Calculated properties

[DFT (r2SCAN)] hexagonal LaAu3Al (No. 194): states at Fermi level with spin-orbit coupling = 0.63 per eV per atom